Computed values

When the point defect Te(In) in chalcopyrite CuInTe₂ (growth conditions most conducive to defect formation) is calculated with r2SCAN+rVV10 with HSE06 band edges, the formation energy (charge +1, Fermi level at VBM) is 0.94 eV, the formation energy (charge 0, Fermi level at VBM) is 1.27 eV, the formation energy (charge -1, Fermi level at VBM) is 1.90 eV, the formation energy (charge -2, Fermi level at VBM) is 3.00 eV and the formation energy (charge -3, Fermi level at VBM) is 4.28 eV.
We ran r2SCAN with HSE06 band edges on the point defect Ti(Nb) in Cu₆TaNbSe₈ in F-43m, #216 (growth conditions most conducive to defect formation) (remark: further charges may be stable) and found that its formation energy (charge -1, Fermi level at VBM) is 0.76 eV.
When the point defect Oᵢ in Cd₄OS₃ in Pmn2₁, #31 (growth conditions most conducive to defect formation) is calculated with r2SCAN with HSE06 band edges, the formation energy (charge +2, Fermi level at VBM) is 1.29 eV, the formation energy (charge +1, Fermi level at VBM) is 1.00 eV, the formation energy (charge 0, Fermi level at VBM) is 1.87 eV, the formation energy (charge -1, Fermi level at VBM) is 4.32 eV and the formation energy (charge -2, Fermi level at VBM) is 5.96 eV.
We ran r2SCAN+rVV10 with HSE06 band edges on C on O's site in α-PbO in P4/nmm (in the growth that favours it most) (remark: further charges may be stable) and found that its formation energy (charge -2, Fermi level at VBM) is 7.38 eV.
We ran r2SCAN with HSE06 band edges on Sn on Cu's site in Cu2HgSnS4 in I-42m (in the growth that favours it most) (remark: further charges may be stable) and found that its formation energy (charge +3, Fermi level at VBM) is 0.28 eV, its formation energy (charge +2, Fermi level at VBM) is 0.61 eV, its formation energy (charge +1, Fermi level at VBM) is 0.97 eV and its formation energy (charge 0, Fermi level at VBM) is 1.65 eV.
We ran r2SCAN with HSE06 band edges on the point defect Zr(Tm) in pyrochlore Tm₂Ti₂O₇ (growth conditions most conducive to defect formation) and found that its formation energy (charge +1, Fermi level at VBM) is -2.69 eV and its formation energy (charge -1, Fermi level at VBM) is 4.55 eV.
When the point defect Sn(In) in monoclinic InTaO₄ (growth conditions most conducive to defect formation) is calculated with r2SCAN with HSE06 band edges, the formation energy (charge +1, Fermi level at VBM) is -3.35 eV and the formation energy (charge -1, Fermi level at VBM) is 5.25 eV.
When S vacancy in Rb2Pt3S4 in Fmmm (in the growth that favours it most) is calculated with r2SCAN+rVV10 with HSE06 band edges, the formation energy (charge +2, Fermi level at VBM) is 1.98 eV, the formation energy (charge +1, Fermi level at VBM) is 1.01 eV, the formation energy (charge 0, Fermi level at VBM) is 1.32 eV, the formation energy (charge -1, Fermi level at VBM) is 3.39 eV and the formation energy (charge -2, Fermi level at VBM) is 6.60 eV.